Computed values

[DD-PBE0 on HSE06 geometries] diamond cubic Si [Fd-3m], interstitial Zr, charge +2, spin 1, about C3v symmetry, nucleus: Si with 4 Si at 2.35 Å, 6.12 Å from the atom with the most spin, mean of 6 alike: spin density integrated over the atom's Voronoi cell = 0.008 electrons